Computed values

AMSET without the carriers' screening of phonons (r2SCAN's bands fitted to HSE06's, with spin-orbit coupling) run on Ba₂ZnAs₂ (barium zinc arsenide) (Ibam, #72) finished: μ_n at 600 K from AMSET = 13 cm²/(V s), AMSET-calculated power factor (PF) at 600 K, maximised over electron concentration = 11.9 μW/(cm K²), S (AMSET, n_e = 10¹⁹ cm⁻³, T = 600 K) = -345 μV K⁻¹, zT_max (n-type, 600 K, assumed κ_lat) = 0.29, μ_e (AMSET, 600 K, second-best axis) = 13 cm²/(V s), Fröhlich scattering rate for electrons in the pristine material at 600 K = 218.4 per ps
r2SCAN+U run on CuHgMn2O6 (P-1) (remark: the magnetic order is undecided) finished: total magnetic moment per atom = 0.50 Bohr magnetons per atom
vdW-DF3-opt2 run on TaTe2 (P63mc) finished: total magnetic moment per atom = 0.00 Bohr magnetons per atom
r2SCAN+rVV10 run on HoIr₃Ge₇ (holmium iridium germanide) (R3̄c, #167), (101̄0) surface finished: surface energy σ = 1.52 J/m²
r²SCAN run on BaCd2O3 (Imm2) finished: calculated density = 7.08 g/cm^3, ΔE vs. competing phases = 19 meV per atom, cohesive energy per atom = 3.87 eV atom⁻¹
DD-r2SCANH with spin-orbit coupling run on TlAsO₂ (Pca2₁, #29) finished: theoretical band-gap energy = 3.68 eV
r2SCAN+rVV10 run on BiCuW2O8 (P-1) finished: G = 46 GPa, modulus of elasticity = 119 GPa
r²SCAN run on Li2CdGeS4 (Pmn21) finished: ΔE_f = -1.00 eV atom⁻¹
Eliashberg theory (on r2SCAN's linear response, with PBEsol's spin-orbit correction) run on W₂AlSi₃ (tungsten aluminum silicide) (P4mm, #99) finished: r2SCAN electronic specific heat coefficient γ, including any spin-orbit correction = 5.87 mJ/(mol K²), T_c (anisotropic Eliashberg, r2SCAN, any SOC correction included) = 0.0 K, electron-phonon coupling strength = 0.28, r2SCAN-based isotropic Migdal–Eliashberg critical temperature corrected for spin-orbit interaction where applicable = 0.0 K, r2SCAN λ⟨ω²⟩ with spin-orbit correction where applied = 275 meV², logarithmically averaged phonon energy ħω_log = 25.0 meV
r²SCAN run on ZrOSe (P2₁3, #198) finished: largest principal value of the r2SCAN BTE lattice thermal conductivity tensor at 300 K = 8.10 W/(m·K)
r²SCAN run on Hf₉W₄As (hafnium tungsten arsenide) (P6₃/mmc, #194) finished: ratio of the two largest principal plasma energies (smaller/larger) = 0.73, solar absorptance of a flat surface = 44 %, visible light transmittance of a film 200 nm thick = 0.00 %, plasmonic figure of merit −ε′/ε″ at 555 nm = 0.00, reflectance R at λ = 555 nm = 53 %, difference in reflectivity between polarization directions at a wavelength of 555 nm = 0 points
r²SCAN run on Mn₂ZnN (manganese zinc nitride) (Cmcm, #63) finished: bulk modulus B = 104 GPa
HSE run on Cu₂ZnSiTe₂S₂ (C2, #5) finished: theoretical E_g (direct) = 1.80 eV, theoretical band gap with SOC = 1.70 eV, calculated density = 5.04 g/cm^3, ΔE vs. competing phases = 44 meV per atom
r2SCAN+D4 run on As₁₀Se₃ (R3̄m, #166) finished: calculated density = 5.55 g/cm^3, ΔE vs. competing phases = 20 meV per atom, electronic density of states at the Fermi level N(E_F) = 0.10 per eV per atom
r2SCAN, Reuss's bound at 300 K run on Zn3V2O8 (Cmce) finished: bulk modulus in the Reuss approximation at T = 300 K from the r2SCAN meta-GGA = 123.3 GPa [experiment: bulk modulus 120 GPa (kagome staircase, orthorhombic, XRD under pressure)]
r2SCAN, with independent particles run on TiSe₅ (titanium selenide) (Cmcm, #63) finished: 365 nm k value of the film = 1.90, n (film, λ = 365 nm) = 3.07
r²SCAN run on Li₂SrAl₂Ge₂ (lithium strontium aluminum germanide) (R3̄m, #166) finished: bulk modulus B = 53 GPa
r²SCAN run on MnPd₇Ge₂ (manganese palladium germanide) (I4/mmm, #139), (103) surface finished: surface energy σ = 1.36 J/m²
r²SCAN run on ZnIn2Te4 (I-4) finished: calculated density = 5.56 g/cm^3, ΔE vs. competing phases = -15 meV per atom, cohesive energy per atom = 2.69 eV atom⁻¹ [experiment: density 5.83 g/cm³ (defect chalcopyrite)]
r²SCAN run on TbZnSn intermetallic (P6₃/mmc, #194) (remark: 4f levels left out) finished: theoretical band-gap energy = 0.00 eV
r²SCAN run on CaNd₂ZrN₄ (calcium neodymium zirconium nitride) (Fmm2, #42) finished: total (electronic + ionic) dielectric constant = 34.0
r²SCAN run on Ti5Al3C (P63/mcm) finished: calculated density = 4.01 g/cm^3, ΔE vs. competing phases = 79 meV per atom, cohesive energy per atom = 5.13 eV atom⁻¹, electronic density of states at the Fermi level N(E_F) = 0.55 per eV per atom
HSE run on Sr₃GaSbO₇ (I4mm, #107) finished: total magnetic moment per atom = 0.00 Bohr magnetons per atom
r2SCAN+rVV10 run on AgMg2GaTe4 (Pmn21) finished: calculated density = 4.80 g/cm^3, ΔE vs. competing phases = 17 meV per atom, cohesive energy per atom = 3.13 eV atom⁻¹
HSE06 with spin-orbit coupling where it matters, over all directions run on AgZnGaTe3 (Cm) finished: electron band mass = 0.12 mₑ
phonons alone in r2SCAN, at 300 K run on ScZr₄N₅ (scandium zirconium nitride) (I4/m, #87) finished: electronic mean free path ℓ at T = 300 K from r²SCAN, with any spin–orbit coupling correction included = 6.1 nm, phonon-limited electrical resistivity at 300 K (r2SCAN, including any spin-orbit correction) = 15.19 micro-ohm cm
phonons at Γ and the response to a field (r2SCAN+rVV10) run on RbK2Ag3As2 (R-3m), temperature: 600, bands: hse06, carriers: holes, doping: 19 finished: static dielectric constant ε_s (AMSET input) = 11.0, effective PO phonon energy ħω_PO = 15 meV
r2SCAN+rVV10 run on Hf2Te (C2/m), (001) surface finished: work function Φ = 3.43 eV
r²SCAN run on MgGa2SiN4 (I-42m), (112) surface (remark: may be polar) finished: surface energy σ = 2.77 J/m²
phonons alone in r2SCAN, at 300 K run on W₂Si (tungsten silicide) (I4/mcm, #140) finished: electron mean free path λ at 300 K (r2SCAN) = 4.5 nm
r²SCAN run on Ti₃AsN (Cmcm, #63) finished: ΔE_f = -1.40 eV atom⁻¹
PBE0, of the electrons alone, at long wavelengths run on CaNb₂O₄ (calcium niobium oxide) (Pbcm, #57) finished: Δn = 1.157, refractive index n = 2.754